Calculations on Mn3Ag5 (P2/m) with PBEsol yield a ⟨d⟩ from the Ag site to its 12 NNs of 2.820 Å.
Calculations on V5Ag7 (C2/m) with PBEsol yield a ⟨d⟩ from the Ag site to its 12 NNs of 2.825 Å.
Calculations on monoclinic Ag₃AuZn (C2/c, no. 15) with r2SCAN yield a ⟨d⟩ from the Ag site to its 12 NNs of 2.872 Å.
Calculations on monoclinic Co₆Ag (C2/m, no. 12) with r2SCAN yield a ⟨d⟩ from the Ag site to its 12 NNs of 2.639 Å.